Q: What does r²SCAN give for a Cu5Sc3(110) slab (P4/mmm, #123)?
A: The surface formation energy is 1.40 J/m².

Q: What does HSE give for Cd(NH3)F2·H2O (Cm)?
A: The calculated band gap is 5.38 eV.

Q: What does PBEsol, at the ground state's structure give for Gd3O(CO3)3(OH) (P31c, #159)?
A: The Ce(III) 5d level depth below E_C (est.) is 0.86 eV.

Task: estimate the r²SCAN result for Al2Zr2BaO (P4/mmm, #123).
Answer: E_form -1.10 eV/atom